Computed values

Calculations on the (021) surface of KBaFeO3 in Cmce (top layer Ba, then O, from the bulk band edges) with r2SCAN+U yield an E_vac − E_CBM of 0.10 eV.
With HSE06 hybrid DFT, we obtain for the (011) surface of Sr(N3)2 in Fddd (ending in N over N, N and Sr, from the bulk band edges) an E_vac − E_CBM of 2.23 eV.